{"formula": "SrAu2SnS4(100) surface", "sg": "No. 23", "case": "6.5 Å slab", "xc": "PBEsol+D3(BJ)", "remark": "doubtful: it includes the strain energy of another functional's geometry", "specific surface energy [J m-2]": 0.7}
{"formula": "Ga2Al2NP3(11-20) surface", "sg": "No. 156", "case": "5.5 Å slab", "xc": "HSE12", "ionisation energy [eV]": 6.2}